First-principles data

Q: What does HSE06 hybrid DFT give for Pb2Cl5F (I4mm) (remark: doubtful: the cell and its end members may not have kept one structure)?
A: The enthalpy of mixing ΔH_mix from the Fm-3m end members PbF3 and PbCl3 is -8.551 meV atom⁻¹.